1. NaLiCu₂TiSe₄ (space group P-42m): DFT-HSE06 (remark: doubtful: it includes the strain energy of another functional's geometry) mixing energy relative to NaCu₃TiSe₄ and NaLi₃TiSe₄ in the P-43m structure -6.058 meV per atom
2. NaLi2CuTiSe4 (space group P-42m): DFT-PBE (remark: doubtful: the cell and its end members may not have kept one structure) mixing energy relative to NaCu₃TiSe₄ and NaLi₃TiSe₄ in the P-43m structure -9.633 meV per atom